Simulation summary

According to DFT (r2SCAN), ZrIr4Zn2Sn (space group P4/mmm) has an average Bader volume of Zr of 11.5 Å^3, an average Bader volume of Ir of 19.3 Å^3, an average Bader volume of Zn of 10.6 Å^3 and an average Bader volume of Sn of 13.5 Å^3.

At the DFT (r2SCAN) level, La6AlSi2 (space group Immm) shows an unscreened Drude ħω_p of 1.56 eV, a smallest principal value of unscreened ħω_p of 1.26 eV, an energy of the lowest-lying plasmon of 12.10 eV, a negative of the ratio of the real to the imaginary part of the permittivity at 633 nm of 0.11, a solar absorptance αs (opaque) of 41 % and a visible transmittance T_vis at a film thickness of 10 nm of 23 %.

At the DFT (r2SCAN) level, HfNi4Pd (space group F-43m) shows an on-site magnetic moment m_Hf of -0.08 μB, an on-site magnetic moment m_Ni of 0.36 μB and an on-site magnetic moment m_Pd of 0.04 μB.

At the r2SCAN+rVV10 shifted to the HSE06 gap level, Rb2SiTe3 (space group C2/m) shows a n(0) of 2.23, an electronic dielectric constant of 4.96, an index of refraction at 589 nm of 2.43, a zero-frequency electronic birefringence Δn(0) of 0.142, a Δn at 589 nm of 0.208 and a photon energy hν at the 1 per micron onset of direct absorption of 2.19 eV.

At the DFT (r2SCAN) level, Na4LaSc3Se8 (space group R-3m) shows an average Bader volume of Na of 9.7 Å^3, an average Bader volume of La of 20.8 Å^3, an average Bader volume of Sc of 11.1 Å^3 and an average Bader volume of Se of 37.3 Å^3.

At the r2SCAN+rVV10 level, AgTe2 (space group Pnnm) (remark: metallic, and in good metals electrons carry most of the heat) shows a Pugh's ratio B/G of 3.38, a compressional wave velocity of 3.17 km/s, a transverse speed of sound of 1.46 km/s, a Debye-averaged speed of sound of 1.64 km/s, a T_Debye of 160 K and a κph,min of 0.36 W/(m·K).

At the r2SCAN+rVV10 level, Sr2ZnSbAs (space group P21/m) shows a CBM effective mass of 0.62 mₑ.

At the r2SCAN+rVV10 level, C8H18N3OP (space group P-1) shows a CBM effective mass of 1.70 mₑ.

According to r2SCAN shifted to the HSE06 gap, CsMgNpF6 (space group Imma) has a n (E ∥ a, λ = 589 nm) of 1.54, a refractive index along the b axis at 589 nm of 1.52 and a refractive index along the c axis at 589 nm of 1.50.

According to r2SCAN+rVV10, KBaHI2 (space group P4/nmm) has an electron effective mass in the ab plane of 0.43 mₑ.

At the r2SCAN shifted to the HSE06 gap level, Rb2GaPu3O12 (space group C2/m) shows a n(0) of 2.17, an electronic dielectric constant of 4.70, an index of refraction at 589 nm of 2.38, a zero-frequency electronic birefringence Δn(0) of 0.171, a Δn at 589 nm of 0.385 and a photon energy hν at the 1 per micron onset of direct absorption of 2.47 eV.

According to r2SCAN+rVV10, C2H3N3O5SZn2 (space group Pnma) has a B0 of 56 GPa.